Computed values

Mg2Zn3Cd3O8 (space group Pm) / HSE06@PBE / theoretical band gap 2.10 eV
(010)-oriented Pb3Se2Te surface (space group #11), film thickness 6.6 Å / DFT (PBEsol) / surface energy 0.49 J/m2
ordered Cd0.5Hg0.5S0.5Se0.5 (space group #156) / MACE-MPA-0+D3(BJ) (machine-learned potential) / elastic constant C44 9.20 GPa / Poisson's ratio (Hill average) 0.397 / longitudinal speed of sound in a polycrystal 3.157 km/s / transverse speed of sound in a polycrystal 1.307 km/s / elastic Debye temperature 146.0 K
(010)-oriented ordered Sc0.5Ga0.5N surface (space group #26), film thickness 11.8 Å / DFT (PBEsol) / theoretical band gap 1.71 eV
corundum-type In2O3 (space group #167), Cd replacing In, 12.5% Cd-doped / PBEsol+D3 / theoretical widest gap near the Fermi level 0.812 eV / theoretical gap between filled and empty levels 0.000 eV [expt.: undoped In2O3 (corundum type, R-3c): band gap 3.0 eV (approximate)]
calcite-type FeBO3 (space group R-3c), Mg substituting for Fe, 1 in 8 / DFT (PBE) / lattice constant a 4.655 Å / lattice constant c 14.67 Å / mean distance from the doped site to its 6 nearest neighbours 2.125 Å / change in volume per atom -0.034 %
(11-20)-oriented Nb2MoCN2 surface (space group #187), film thickness 7.4 Å / r2SCAN meta-GGA / work function 4.16 eV
ordered Mg0.5Zn0.5O (space group #115) / MACE-MPA-0+D3(BJ) (machine-learned potential) / volume 12.0 Å³/atom
Co (space group Fm-3m), (111) surface, 10.0 Å film / DFT (PBEsol) / magnetic moment 1.71 μB/atom
MoSe2, 2D sheet / HSE03 / electron affinity 3.68 eV
theta-TaN (space group P-6m2), Bi substituting for Ta, 1 in 18 / DFT (PBE) / substitution energy 6.75 eV
(11-20)-oriented WC-type WN surface, film thickness 7.2 Å / r2SCAN+rVV10 (remark: doubtful: it includes the strain energy of another functional's geometry) / surface energy 2.39 J/m2